Y2Au3Ga4Al (C222), Zr substituting for Y, 1 in 6 by DFT-r2SCAN -> density of states within about 0.4 eV of the Fermi energy 0.335 states/eV per atom
intermetallic TiWMn4 (#216) by mBEEF -> density of states within about 0.4 eV of the Fermi energy 1.261 states/eV per atom
Lu2Si2O7 (P21/c) by DFT-PBEsol (remark: without LO-TO splitting) -> highest phonon wavenumber at q = 0 (without LO–TO splitting) 1124 cm-1
Pd2AsTe (#187), (11-20) surface, 6.0 Å film by r2SCAN+SOC -> density of states within about 0.2 eV of the Fermi energy 0.451 states/eV per atom
intermetallic Pt6Cu5 (#1), Cu-site Co (site 4 of 5), 1 in 15 by DFT-r2SCAN -> substitution energy 0.25 eV
Bi2Pd (Fm-3m), (110) surface, 14.3 Å film by DFT (LDA) (remark: doubtful) -> density of states within about 0.2 eV of the Fermi energy 0.543 states/eV per atom
Mg2Pd2In3 (C2/m) by DFT (LDA) -> density of states within about 0.2 eV of the Fermi energy 0.281 states/eV per atom
LaTeO4F (#12) by DFT-HSE06 -> computed min. direct gap 5.141 eV
K4MgCdSn2 (P-6m2), (11-20) surface, 5.2 Å film by r2SCAN+rVV10 -> conduction band minimum below the vacuum level 2.08 eV
NiB4O7 (#63), B-site Al (site 2 of 2), 1 in 16 by BEEF-vdW -> net magnetic moment of the simulation cell (spin only) 8 μB, maximum atom-resolved spin moment 1.628 μB
Ti2Se (C2/m), (100) surface, 20.6 Å film by DFT-HSE06 -> computed VBM–CBM gap 0.00 eV
hafnium platinum sulfide (HfPtS4) (#164), neutral S monovacancy (next to 3 Hf), 24-atom cell by DFT-r2SCAN (remark: doubtful: the moment doesn't fit the electron count, so bands are partly filled on this k-mesh) -> computed maximum bandgap in the neighbourhood of the Fermi energy 0.289 eV, computed energy gap between occupied and unoccupied states 0.000 eV
Hf3S5Te (#157) by DFT-r2SCAN -> computed VBM–CBM gap 1.09 eV
intermetallic SrPtAl2 (#166), neutral interstitial B atom, 32-atom cell by TASK -> density of states within about 0.4 eV of the Fermi energy 0.344 states/eV per atom
In3Ga5Se6S2 (#156), neutral S antisite on the In site (site 1 of 3), 48-atom cell by r2SCAN+D3(BJ) -> mean outward NN displacement Δr around the defect -0.044 Å, maximum displacement of a host atom from its unrelaxed position 0.924 Å
intermetallic Ta3V3FeIr (#146) by DFT-r2SCAN -> atomic volume 14.8 Å3/atom